Calculated properties

MgO (space group Fm-3m), vanadium (V, which isn't a vacancy) on Mg's site, charge +1, spin 1, about D4h symmetry, nucleus: V with 6 O at 2.02 to 2.08 Å, part of the defect and with the most spin
functional: DD-PBE0 on HSE06 geometries
remark: not checked against measurements
vanadium-51 quadrupolar coupling CQ: 8.85 MHz

zircon-type hafnium(IV) silicate, vanadium substitutional on hafnium, charge 0, spin 1/2, about D2d symmetry, nucleus: V with 8 O at 2.05 to 2.17 Å, part of the defect and with the most spin
functional: DD-PBE0 on HSE06 geometries
remark: not checked against measurements
vanadium-51 quadrupolar coupling CQ: -13.0 MHz

diamond-cubic Ge (space group Fd-3m), interstitial vanadium (V, which isn't a vacancy), at the measured lattice, charge +1, spin 2, about Td symmetry, nucleus: V with 10 Ge at 2.57 to 2.87 Å, part of the defect and with the most spin
functional: HSE
remark: not checked against measurements; a mean over unlike nuclei or directions
vanadium-51 quadrupolar coupling CQ: 0.00 MHz

α-Al2O3 (space group R-3c), vanadium (V, which isn't a vacancy) on Al's site, charge 0, spin 1, about C3 symmetry, nucleus: V with 6 O at 1.94 to 2.03 Å, part of the defect and with the most spin
functional: HSE
remark: not checked against measurements
vanadium-51 quadrupolar coupling CQ: -9.13 MHz
ηQ: 0.00

4H-carborundum, silicon-on-carbon antisite adjacent to a vanadium substitutional on silicon, 4H polytype, charge +2, spin 1/2, on the hexagonal site of C and the hexagonal site of Si, about Cs symmetry, nucleus: V with 4 C at 2.14 to 2.39 Å and 6 Si at 2.17 to 2.64 Å, part of the defect and with the most spin
functional: DD-PBE0 on HSE06 geometries
remark: not checked against measurements
vanadium-51 quadrupolar coupling CQ: -5.28 MHz